Computed values

a-InGaZnO4 (low density, 4.75 g/cc), Ga atom (bonded to 5 O; to 4 O without the defect; 3.26 Å from the defect) at an O vacancy (charge +2; the missing O was bonded to 2 In and 1 Zn; nearest metals In at 2.5 Å, Zn at 2.6 Å, In at 2.7 Å, Ga at 3.3 Å and Ga at 3.6 Å) | HSE06 on r2SCAN geometries (remark: such values missed their lab check; a learned potential made the glass; the structure isn't a minimum in HSE06; includes a lasting rearrangement of the glass) | ⁷¹Ga quadrupole coupling constant (C_Q) -10.6 MHz